Simulation summary

[a mean-field microkinetic model on rev-vdW-DF2 (worse than guessing on published processes)] Ru(TMM)(CO)3/O2/H2 ABC-type thermal ALD process for Ru on Ru(0001), doses: 10 Pa for 2 s then 100 Pa for 10 s then 100 Pa for 10 s, with 5 s purges, tmm: trimethylenemethane (remark: this model missed its lab check; the model has no sink for the precursor's carbon, so any that stays limits growth; self-limited growth; the precursor alone deposits more if its residues can form a compound): net number of Ru atoms deposited per unit area per cycle at 400 °C = 4.0 atoms/nm²